With HSE06 on r²SCAN geometries, we obtain for Si on C's site at the C core of the Lomer edge dislocation in SiC in F-43m (Burgers vector 1/2⟨110⟩, line along ⟨110⟩, glide plane (001), core structure: 5/7 ring, one defect per 12.3 Å of line) (remark: not checked against measurements; the crystal between the cell's cores is strongly sheared) a most stable charge state (at the core, Fermi level at mid-gap) of 0.00 e, a most stable charge state (in the bulk, Fermi level at mid-gap) of 0.00 e, a transition level above the bulk valence band (+1/0, at the core) of 0.49 eV and a transition level above the bulk valence band (+1/0, in the bulk) of 0.32 eV.